We ran r2SCAN on r2SCAN+rVV10 geometries on a surface Zr atom (bonded to 6 O, and to N of the adsorbate; 1.0 Å below the adsorbate-free surface's top heavy atom) beside the adsorbed product of the step O-H* + Zr(NEtMe)4 → O-Zr(NEtMe)3* + HNEtMe on hydroxylated monoclinic ZrO2(001), with 7.5 bridging OH per nm² (coverage 0.93 per nm²) (remark: the product may have lower forms) and found that its Bader charge on Zr in the ground state is 2.64 e and its Bader charge on core-ionised Zr, counting the hole's positive charge is 2.66 e.
We ran rev-vdW-DF2 on gaseous Ga2(C6H12NO)2(Me)4 in the saturated vapor over solid Ga2(C6H12NO)2(Me)4 (C6H12NO has SMILES CC([O-])=NC(C)(C)C) (molecular crystal, space group P-1, hypothetical packing copied from the Al analogue) (remark: this method missed its lab check on differences between like compounds; melting and decomposition are ignored; this method overstates metal-organics' vapor pressures, on average over tenfold; a free molecule has an imaginary mode; this functional's sublimation energies depend on the pseudopotentials) and found that its vapour-phase mole fraction at the temperature where the vapour pressure reaches 1 Torr is 2.7e-05.